When an O atom (bonded to 1 In, 1 Ga and 1 Zn; 2.82 Å from the defect) at an O vacancy holding one H (charge -1; as H on metal; the missing O was bonded to 1 In, 1 Ga and 1 Zn; nearest metals Zn at 1.7 Å, In at 2.0 Å, Ga at 2.6 Å, Ga at 3.4 Å and Ga at 3.6 Å) in amorphous InGaZnO4 (cooled at 3 K/ps) is calculated with r²SCAN (remark: not checked against measurements; a learned potential made the glass; metals trap two of the electrons, and in HSE06 such forms are almost never as stable as charge +1; without the cell's charged background, about 0.2 eV higher per unit of positive charge; with the core hole its sign may differ), the initial-state O 1s core-level binding energy shift relative to the O average in the defect-free film is -0.64 eV and the defect-induced initial-state shift in the O 1s binding energy of the same atom is -0.16 eV.

We ran r²SCAN on an O atom (bonded to 3 In and 1 Zn; 2.86 Å from the defect) at an O vacancy holding one H (charge +1; as H on metal; the missing O was bonded to 3 In and 1 Zn; nearest metals In at 2.0 Å, Zn at 2.2 Å, In at 2.2 Å, In at 2.7 Å and Zn at 3.3 Å) in amorphous In-Zn oxide (In:Zn = 2:1) (remark: not checked against measurements; a learned potential made the glass; without the cell's charged background, about 0.2 eV higher per unit of positive charge; with the core hole its sign may differ) and found that its initial-state O 1s core-level binding energy shift relative to the O average in the defect-free film is -0.47 eV and its defect-induced initial-state shift in the O 1s binding energy of the same atom is 0.11 eV.